Simulation summary

crystal  system  method  remark  stable charge with the Fermi level at the VBM of amorphous InGaZnO4 [e]  stable charge with the Fermi level at the CBM of amorphous InGaZnO4 [e]
C_O close to the interface of the a-SiO2/a-InGaZnO4 heterostructure, model no. 2  1.7 Å deep in a-SiO2, measured from interface 1  r2SCAN  one site in one model; shallow levels aren't counted  2  1
V_O with added N near the a-Al2O3/a-InGaZnO4 interface  2.0 Å deep in a-Al2O3, measured from interface 2  TASK  one site in one model; shallow levels aren't counted; its depth differs with its charge  2  -1